Calculated properties

LaPtGeSi (space group P2₁/m), Al_Ge, site fraction 1/8 by GGA-PBEsol => density of states within about 0.4 eV of the Fermi level 0.378 states/eV per atom
Ba₃Sn₈Bi (space group P3m1), Pb_Sn (next to 6 Sn), dopant: Pb, 4.17% by TM => density of states within about 0.4 eV of the Fermi level 0.468 states/eV per atom